{"compound": "TbFe2Si2", "space_group": "I4/mmm, no. 139", "system": "Ga_Si defect, 1 in every 10 substituted", "method": "PBEsol", "remark": "not the ground state", "unit cell dimension a [Å]": 3.909, "cell length c [Å]": 9.471, "⟨dNN⟩ (dopant site, 5-fold coordination) [Å]": 2.366, "relative change in volume per atom [%]": 0.978}
{"compound": "Cd2Zn5S6Te", "space_group": "R3m, no. 160", "system": "Cu_i⁰ defect, 42-atom cell, chemical potentials of the pure elements", "method": "MS-PBEl", "remark": "doubtful: it includes the strain energy of another functional's geometry", "E_f [eV]": 2.5}
{"compound": "Pb3Zn2S2Te3", "space_group": "Cm, no. 8", "method": "r2SCAN", "V/N [Å^3/atom]": 31}
{"compound": "γ-tellurium dioxide(100) surface", "system": "6.4 Å thick film", "method": "r2SCAN", "ionization energy [eV]": 6.7}